formula  symmetry  system  theory  remark  result  experiment
Ti6IrBi  Pm-3  -  HISS  -  bulk modulus 161 GPa  -
GaSn2  #12  -  DFT-LDA  without LO-TO splitting  highest zone-center phonon 134 cm-1  -
Li2BaS2  #139  -  WC  -  theoretical smallest direct gap 1.811 eV  -
half-Heusler HfRhBi  -  -  DFT-LDA  -  formation energy -0.7 eV/atom  -
TiIrPt2  #123  -  rMS-RPBEl  -  density of states within about 0.2 eV of the Fermi level 0.538 states/eV per atom; mean Fermi velocity 4.220 10⁵ m/s  -
LaY3Ni4  #8  -  LAK  doubtful: it includes the strain energy of another functional's geometry  formation energy -0.3 eV/atom  -
MgZnPb2Br8  #12  ε = -4.5% along [010], all other strain components zero  r2SCAN+D3(BJ)  -  theoretical band gap 2.8 eV  -
Y2SeO5  #39  constrained to the Bi2SeO5 lattice  r2SCAN+D3(BJ)  -  theoretical band gap 4.4 eV  -
Mo3C2  #167  -  BLYP  -  density of states within about 0.2 eV of the Fermi level 0.818 states/eV per atom  -
In3PSb2  #156  -  PET-OMat-S+D3(BJ) (machine-learned potential)  -  elastic constant C44 14.70 GPa; Poisson's ratio (Hill average) 0.327; Vickers hardness (empirical estimate) 2.624 GPa; longitudinal speed of sound in a polycrystal 3.539 km/s; transverse speed of sound in a polycrystal 1.796 km/s; elastic Debye temperature 189.2 K  -
Li2ZnGeSe4  #121  -  GGA-PBEsol  without LO-TO splitting  highest zone-center phonon 375 cm-1  -
TaNb3Au2  #38  -  PET-OMAD-S (machine-learned potential)  -  formation energy -0.1 eV/atom  -
Cs2TiF4Cl2  #12  -1.6% (001) biaxial strain  GGA-PBEsol  without LO-TO splitting  highest zone-center phonon 586 cm-1  -
Pb4SnS4Se  #166  -1% (0001) biaxial strain  GAM  -  volume 29 Å³/atom  -
Cs2Ba2AsSb  #99  external pressure of 2 GPa  r²SCAN  without LO-TO splitting  highest zone-center phonon 134 cm-1  -
Ca3PBr3  #221  [001] axis strained uniaxially by -1%  HSEsol  -  theoretical smallest direct gap 2.458 eV  -
AlNbO4  #216  -  GGA-PBEsol  -  lowest optical phonon at the zone centre (negative if imaginary) 50.82 cm⁻¹; mean electronic relative permittivity 2.318; long-wavelength refractive index (mean over directions) 1.523; birefringence (extraordinary less ordinary index) 0.000  -
In4Ga3P3As4  R3m  +3% uniaxial strain along [0001]  PET-OMat-S (machine-learned potential)  -  lowest optical phonon at the zone centre (negative if imaginary) 29.30 cm⁻¹  -
PtCoO2  R-3m  -  GGA-PBEsol  -  bulk modulus 270 GPa  -
GeSi2  P3m1  +2.4% uniaxial strain along [0001], other dimensions held  GGA-PBEsol  -  energy relative to the unstrained cell 6.535 meV/atom; uniaxial stress, positive in tension 4.127 GPa  -
Ba2AlNbO6  #225  -  HSE  -  theoretical smallest direct gap 4.462 eV  -
MgCdZn2Te4  #160  -  GGA-PBEsol  -  elastic constant C13 28.20 GPa; elastic constant C33 79.17 GPa; elastic constant C44 13.37 GPa; Poisson's ratio (Hill average) 0.330; longitudinal speed of sound in a polycrystal 3.529 km/s; transverse speed of sound in a polycrystal 1.776 km/s  -
corundum-type In2O3  -  -  WC  -  theoretical band gap 1.2 eV  optical gap 3.7 eV (corundum (α))
InGa2Se2  #160  -  DFT-LDA  -  lowest optical phonon at the zone centre (negative if imaginary) 75.34 cm⁻¹  -